(1 1 0)-oriented cubic AlSb surface, 10.9 Å thick film / HSEsol / EA: 4.27 eV [observed: electron affinity 3.65 eV (single crystal, (110) face, photoelectric threshold minus gap)]
NbWSe4 (Cm) / rev-vdW-DF2 / DOS within ~0.2 eV of EF: 0.499 states/eV per atom
WSSe, Cl_S center in a sheet, sublattice concentration 1/12 / PET-OMat-S (machine-learned potential) / energy of substitution: 0.71 eV
Pd2SeTe (P-6m2) / DFT-LDA / DOS within ~0.2 eV of EF: 0.556 states/eV per atom / Fermi-surface average of vF: 4.974 10⁵ m/s
YPO4, (100)-cut slab, ca. 10 Å thick, outermost oxygen exchanged for sulfur / r²SCAN / EA: 2.46 eV
TaNb2WO8 (P-1) / GGA-PBEsol / DOS within ~0.4 eV of EF: 0.446 states/eV per atom
BP, (110)-cut slab, thickness ≈ 11 Å / GGA-PBE / unit-cell parameter a: 3.215 Å / unit-cell parameter b: 4.547 Å / average distance from each atom to its closest neighbor: 1.939 Å / height difference Δz between the highest and lowest atoms: 9.924 Å
(11-20)-oriented Mg2SSe surface (P3m1), 12.5 Å thick film / GGA-PBE / average distance from each atom to its closest neighbor: 2.459 Å / separation of the film's two opposite outermost atomic planes: 10.95 Å / minimum atomic pair distance r_min: 2.367 Å